Simulation summary

Q: What does rigid-ion Morse (force field) give for TiSiO4 (titanium orthosilicate) in Fmmm?
A: The isotropic shear modulus μ (Hill approximation) is 23.16 GPa, the polycrystalline Young's modulus (Hill) is 64.44 GPa, the polycrystalline Poisson's ratio ν (Hill average) is 0.391, the longitudinal sound speed in the polycrystalline material is 8.327 km s⁻¹, the S-wave velocity of the polycrystalline material is 3.524 km s⁻¹ and the Debye temperature derived from elastic moduli is 431.6 K.

Q: What does DFT-PBE give for C (carbon) in Fd-3m (-0.5% equibiaxial strain in (111))?
A: The energy relative to the unstrained structure is 1.104 meV atom⁻¹ and the average of the two in-plane principal stresses (tension taken as positive) is -6.279 GPa.

Q: What does PW91 give for Fe2Co4SbSi in R-3m?
A: The calculated energy band gap is 0.00 eV.

Q: What does MACE-MPA-0 (machine-learned potential) give for magnesium zinc oxide (Mg5ZnO6) in C2/m?
A: The ΔH_f is -2.60 eV per atom.